First-principles data

- interstitial H in a non-crystalline In-Ga-Zn mixed oxide (In:Ga:Zn = 4:1:1 by moles of metal), mean across 3 OH sites, each with 2 In and 1 Ga next to its O, Fermi level at the bottom of the conduction band, with respect to ½H2: HSE06 (remark: a learned potential made the glass; not checked against measurements) energy of formation for charge state +1 -1.17 eV
- aqueous reaction NbO(OH)2-NHNbO(OH)2 + F⁻ (Nb–N cleavage, cluster model of an oxidized Nb nitride surface), pathway with the entering group first bound to the metal, at 1 M etchant with 3 more explicit waters: LC-ωPBE-D3(BJ)/SMD//B3LYP-D4 (remark: this method missed its lab check; the change with temperature is unreliable; the metal has fewer neighbors than in many solids, so may react far more easily than its film; the metal may hold too few waters; ωB97M-V's barriers on metals are below measured ones; forms with a further bridge, which can be much lower, were left out) log10 k (Eyring, per bond, k in s⁻¹, 80 °C, 1 M etchant) 8.8
- P-for-Si substitution at the (Si2O)≡Si• dangling-bond site near HfSiO4 on Si(001), d = 0.6 Å into Si, interface 2: lower Si(001)/HfSiO4: HISS (remark: one site in one model; shallow levels aren't counted) charge state stable for all Fermi levels in the Si band gap 0.00 e
- 3C-SiC (space group F-43m) doped with 1.5×10²¹ cm⁻³ Mn occupying 3.12% of the C sites, supercell with periodic neutral dopants, lattice constants from r2SCAN for the undoped host, m site, no spin-orbit: r²SCAN (remark: not checked against measurements; another form is close in energy, and other methods may prefer it; the valence band edge is ill-defined) computed mean position of the second-lowest minority-spin-channel impurity band within the gap with respect to the valence-band top 1.05 eV, computed bottom of the second-lowest minority-spin impurity band in the gap above the valence band edge 0.90 eV, computed upper edge of the second-lowest minority-spin in-gap impurity band relative to the VBM 1.10 eV, occupation fraction of the 2nd-lowest minority-spin gap-state band 100 %, Mn share of the second-lowest minority-spin impurity band in the gap 62 %, site-projected weight on the neighbors of Mn (second in-gap impurity band from the bottom, minority spin) 12 %
- the aqueous cleavage of the Ge-Ge bond of GeH(GeH3)(OH)-GeH3 (a cluster model of germanium) by OH⁻ with N(CH3)4⁺, 3 further explicit waters, etchant at 1 mol/L, its parts already together, associative path: ωB97M-V/SMD//B3LYP-D4 (remark: this method missed its lab check; the change with temperature is unreliable; ωB97M-V's barriers for Ge and SiGe are far above those from measured etch rates) effective activation Gibbs energy at 80 °C (maximum rise above the lowest preceding minimum, reactants included) 77.2 kJ mol⁻¹, decadic logarithm of the Eyring–Polanyi rate per bond in s⁻¹ at 80 °C with the pre-formed etchant complex at 1 mol dm⁻³ 1.5
- amorphous Ga2O3, O atom (neighbours Ga at 1.86 Å (which has 4 O), Ga at 1.90 Å (5 O), Ga at 2.02 Å (6 O)), no defects, quench #8, broadening = 1 eV, energy calibrated to expt. ZnO peak: r2SCAN with a full core hole (remark: such values missed their lab check; a learned potential made the glass) E_onset (O K-edge, σ = 0.25 Mb) 532.84 eV, centroid energy of the O K-edge absorption spectrum between 528 and 548 eV 538.60 eV, O K-edge NEXAFS peak position (1st of 3) 535.1 eV, energy of the 2nd of 3 peaks in the O K-edge XANES 538.1 eV, photon energy at the 3rd of 3 O K-edge absorption maxima 545.3 eV
- cubic MgO (space group Fm-3m), (Al_Mg–Vac_Mg) defect complex, charge 0, spin 1/2, about Cs symmetry, nucleus: O with 6 Mg at 2.08 to 2.14 Å, 2.94 Å from the atom with the most spin, mean of 2 alike: PBEsol on HSE06 geometries (remark: HSE06, which gave the structure, may spread the hole too far; its structure isn't quite that of the measured centre) isotropic ¹⁷O HFCC -0.92 MHz, ¹⁷O anisotropic HFCC A_aniso (A∥ = A_iso + 2A_aniso) -5.24 MHz, ¹⁷O quadrupole coupling constant -0.57 MHz, Voronoi spin population of the atom 0.032 electrons
- In2O3(111) (bixbyite, clean surface), Cl atom (bonded to 2 In of the surface) of reacted HCl (split into Cl (on In) and H (on O)), surface coverage 0.56 nm⁻²: r2SCAN on r2SCAN+rVV10 geometries (remark: other products may be lower) Bader effective charge of chlorine in the ground state -0.68 e, q_Bader(Cl) with the core hole (hole charge included) 0.02 e, core-hole-induced increase in the adsorbate's Bader electron count (overestimates CT) 0.29